DFT results

PBEsol ΔSCF on r²SCAN+rVV10 geometries gives a surface Ir atom (bonded to 9 Ir, and to Sn of the adsorbate; level with the adsorbate-free surface's top heavy atom) beside intact adsorbed SnCl4 on clean (111) surface of iridium (at a coverage of 0.98/nm²) (remark: its lab check passed, but had no case like this; partly dissociated, with a bond stretched by over 18%; at best metastable, as a reacted form is lower) a BE(Ir 4f7/2) relative to the Fermi edge with single-line experimental calibration of 60.26 eV and an iridium 4f7/2 core-electron binding energy shift (ΔCEBE) from the same level in the substrate of -0.55 eV.